{"compound": "Sc6As3PS2", "space_group": "C2/m, monoclinic", "system": "neutral S_{As} (site 1 of 2), supercell size: 36 atoms, reference: pure elements", "method": "SG4", "remark": "doubtful: it includes the strain energy of another functional's geometry", "E_f [eV]": -1.0}
{"compound": "HfIrRhSn", "space_group": "I-4m2", "method": "HSE06 hybrid DFT", "remark": "doubtful", "density of states within about 0.4 eV of the Fermi energy [states/eV per atom]": 0.136}
{"compound": "Cu2CdSnTe4", "space_group": "I-42m", "system": "S substituting for Te, 25% S", "method": "revPBE0", "remark": "doubtful", "calculated largest spacing between adjacent energy levels near the Fermi level [eV]": 1.350}
{"compound": "As3SeS2Cl3", "space_group": "R3", "method": "r2SCAN+D3(BJ)", "volume [A^3/atom]": 23}
{"compound": "TaW3", "space_group": "Immm, orthorhombic", "system": "(010) facet, 9.0 Å thick", "method": "r2SCAN meta-GGA", "avg. NN distance rNN [Å]": 2.705, "film thickness (nucleus to nucleus) [Å]": 6.804, "shortest interatomic distance [Å]": 2.670}
{"compound": "C54 TiSi2", "space_group": "Fddd", "system": "Cd substituting for Ti, 1 in 12", "method": "HSE06 hybrid DFT", "density of states within about 0.4 eV of the Fermi energy [states/eV per atom]": 0.277}
{"compound": "La3InO3", "space_group": "C2/m, monoclinic", "system": "neutral V_{O} (site 2 of 3), 28 atoms per supercell", "method": "DFT (PBEsol)", "remark": "doubtful: it relaxed to a cell whose proportions differ from the given one's by over 8%", "density of states within about 0.4 eV of the Fermi energy [states/eV per atom]": 0.339}
{"compound": "Ni2As", "space_group": "Fm-3m, cubic", "system": "(111) facet, 6.2 Å thick", "method": "DFT-LDA", "vacuum work function [eV]": 4.6}
{"compound": "Mo2TaNbAs6", "space_group": "Cm", "method": "r2SCAN meta-GGA", "ρ [g/cm³]": 8.230, "avg. NN distance rNN [Å]": 2.526, "lattice constant a [Å]": 13.92, "b [Å]": 3.308, "cell parameter along the c axis [Å]": 10.03, "β (conventional cell) [°]": 126.9}
{"compound": "Pb5SnSe6", "space_group": "P-3m1, trigonal", "system": "neutral V_{Pb} (site 2 of 3), supercell size: 36 atoms, reference: pure elements", "method": "PET-OMat-S (machine-learned potential)", "E_f [eV]": 1.4}
{"compound": "Mn3Si", "space_group": "R-3m", "method": "PET-OMat-S (machine-learned potential)", "Voigt–Reuss–Hill shear modulus [GPa]": 68.28, "modulus of elasticity (Hill average) [GPa]": 168.6, "Hill-averaged Poisson ratio": 0.235, "longitudinal acoustic velocity (polycrystalline average) [km/s]": 5.356, "polycrystalline transverse sound velocity [km/s]": 3.153, "θD from elastic constants [K]": 458.8}
{"compound": "HoPO4", "system": "(110) film, about 10 Å thick, with Se for the outermost O", "method": "DFT (PBEsol)", "magnetic moment per atom [μB per atom]": 0.6}